According to MACE-MPA-0 (machine-learned potential), CaLaCuS3 (Cmcm) has a G_VRH of 22.62 GPa, an E_Hill of 58.75 GPa, a Poisson's ratio (Hill) of 0.298, a polycrystalline P-wave velocity of 4.364 km/s, a vt (polycrystal) of 2.339 km/s and a Debye temperature (elastic) of 274.8 K.
At the DFT-PBEsol level, Ca2CoAlO6 (C2/m, monoclinic) (fixed Ca2IrAlO6 cell) shows a calculated energy band gap of 0.0 eV.
According to SCAN+rVV10, Sr4N4ClF (C2, monoclinic) has a calculated energy band gap of 0.0 eV.
At the AM05 level, Zr3InN (Pm-3m, cubic) (ε_[001] = -2%, uniaxial) (remark: doubtful) shows a total energy per atom referenced to zero strain of 0.349 meV atom⁻¹.